DFT results

a search for other structures (r2SCAN+rVV10, from learned potentials' guesses) run on MgCuSn (F-43m) finished: energy of the lowest competing structure found in a search relative to this crystal = 53 meV per atom
a search for other structures (r2SCAN, from learned potentials' guesses) run on BeSiO3 (Ibam) finished: energy of the lowest competing structure found in a search relative to this crystal = -2 meV per atom